Calculated properties

harmonic transition-state theory on rev-vdW-DF2 run on the reaction H2O* + O* → 2 OH* on Si/Ti-terminated C54-TiSi2(131) (axes a < b < c) (remark: this method missed its lab check on barriers) finished: log10 k_fwd (s⁻¹ per site, unit coverages) at 200 °C = 8.4, log10 k_fwd (s⁻¹ per site, unit coverages) at 300 °C = 9.0, log10 k_fwd (s⁻¹ per site, unit coverages) at 400 °C = 9.5, log10(k_rev/s⁻¹) at 300 °C, per site at unit coverages = 6.9
rev-vdW-DF2 run on atomic F adsorbed on Ru/Si-terminated CsCl-type RuSi(110) precovered with 14.4 F per nm², 0.97 nm² cell (remark: the surface itself rearranges; the layer rearranges into a lower form than its reference; an adsorbed state may be short-lived; the layer has a lower arrangement that the search missed; the search may have missed a lower arrangement of the layer; may include a further rebuilding of the surface; the layer is metastable) finished: adsorbate net charge from Bader charge analysis = -0.82 e, change in surface work function after adsorption = 0.02 eV, wavenumber of the stiffest harmonic adsorbate mode = 603 cm^-1
DFT (r2SCAN) run on α-quartz SiO2 (P3221), S on O's site next to interstitial H, net spin 1 μB at charge +2 and 0 μB at charge +1, in a metastable form at charge +1 (remark: the same atoms are lower as another defect; the pair isn't bound at some charges; one charge would lose its carrier to a band) finished: generalized coordinate change ΔQ, charge states +2/+1 = 2.62 amu^½ Å, peak atomic displacement for the +2/+1 charge-state pair = 0.22 angstrom
RPBE//rev-vdW-DF2 run on reaction MoCp2Cl2* → Mo(cyclo[CCHCHCHCH])CpCl2* + H* on Mo(110) precovered with 6.8 Cl per nm², 1.75 nm² cell (remark: it binds differently on the clean surface) finished: transition-state destabilisation relative to the clean surface, both energies referenced to the gas (positive = less stable) = 2.12 eV
LC-ωPBE-D3(BJ)/SMD//B3LYP-D4 with no outer waters run on aqueous conversion of [Ba(C2H6O7P2)(H2O)7] (tricapped trigonal prismatic, singlet, ligand bound by 2 phosphoryl O, protonated at alcohol O and phosphoryl O ×2) to [Ba(C2H6O7P2)(H2O)5] (dodecahedral, singlet, ligand bound by 1 alcohol OH and 2 phosphoryl O, protonated at coordinated alcohol O and phosphoryl O ×2), balanced by liquid water; ligand, in any protonation state: 1-hydroxyethane-1,1-diphosphonate (remark: not checked against measurements) finished: standard-state Gibbs free energy change (25 °C) = -21.0 kJ/mol
r2SCAN+rVV10 run on pristine (-111) facet of m-HfO2, surface Hf atom (bonded to 6 O, and to N of the adsorbate; 0.9 Å below the adsorbate-free surface's top heavy atom; one of 2 alike) beside the adsorbed product of the step SiH(NMe2)3 → SiH(NMe2)2* + NMe2*, coverage 0.76 per nm² (remark: the product may have lower forms) finished: distance from Hf to its nearest bonded O neighbour = 2.03 angstrom, longest Hf–O bond length = 2.28 angstrom, interatomic distance of the Hf-N bond (substrate to adsorbate) = 2.43 angstrom
ωB97M-V/SMD//B3LYP-D4 run on second transition state in the aqueous cleavage of the Si-O bond of Si(CH2OH)(OH)2-OSiH3 (a cluster model of a low-k film or a silane's monolayer) by HF2⁻, 3 further explicit waters, etchant at 1 mol/L, associative path; at this point: Si-O breaks and H transfer finished: Wiberg bond order between the central Si and the leaving O = 0.30, net atomic charge of the silicon centre from intrinsic atomic orbitals = 1.80 e, IAO-derived partial atomic charge on the O being displaced = -0.92 e
hybrid DFT (HSE06) run on SiO2 film on Si3N4, N atom (bonded to 1 N at 1.33 Å and 2 Si at 1.78 to 1.82 Å; 3.4 Å from the defect's centre; 3.0 Å into the amorphous Si3N4 from the interface) at interstitial O (charge +1; spin moment 1 μB; 0.6 Å into the amorphous Si3N4 from the interface) in a stack (remark: one small model of the interface) finished: N IAO charge (ground state) = -0.54 e
ωB97M-V/C-PCM//B3LYP-D4 run on H2PO4⁻-mediated Si–N bond breaking in the Si(NH2)(OH)2-N(SiH3)2 cluster model of silicon nitride in water, 3 further explicit waters, etchant at 1 mol/L, associative path (remark: this method missed its lab check; probably overstates the barrier, as another protonated group would leave first; ωB97M-V's Si-N barriers are far below those from measured etch rates) finished: Δ‡G at 25 °C (greatest increase from the reactants or any preceding local minimum) = 42.7 kJ/mol, log10 of the per-bond transition state theory rate in s⁻¹ at 25 °C in 1 M etchant = 5.3
DFT (r2SCAN) run on amorphous In-Ga-Zn oxide (In:Ga:Zn = 1:4:1), O atom (bonded to 3 Ga; 3.95 Å from the defect) at interstitial H (charge +1; as a hydroxyl; nearest metals Zn at 2.4 Å, Ga at 2.6 Å, In at 2.7 Å, Ga at 2.9 Å and Ga at 3.3 Å) (remark: not checked against measurements; a learned potential made the glass; without the cell's charged background, about 0.2 eV higher per unit of positive charge; with the core hole its sign may differ) finished: initial-state O 1s core-level shift (CLS) from the mean O binding energy in the defect-free film = 0.67 eV, ΔE_B(O 1s, initial state) with respect to the same site in the defect-free cell = 0.04 eV
DD-PBE0 on HSE06 geometries run on HfZrO4 (Pc, no. 7), W incorporated on the Hf sublattice complexed with Mg incorporated on the Hf sublattice (W_Hf–Mg_Hf), polar orthorhombic phase, Hf and Zr in alternate (001) planes, charge +1, spin 1/2, about C1 symmetry finished: total net spin on hafnium atoms = -0.01 electrons, total net spin on magnesium atoms = 0.00 electrons, total net spin on oxygen atoms = 1.03 electrons, total net spin on tungsten atoms = 0.00 electrons, total net spin on zirconium atoms = -0.02 electrons
hybrid DFT (HSE06) run on sphalerite (ZnS), interstitial Li (Li_i) finished: minimum Li–S interatomic distance in charge state +1 = 2.31 angstrom